Calculated properties

interstitial B at the Σ5 (210)[001] symmetric tilt grain boundary in CsCl-type NiAl, 1.36 solute atoms per nm² by r2SCAN (remark: not checked against measurements) => ΔE_seg, most stable site, referenced to the like site in bulk NiAl (negative for binding) -3.28 eV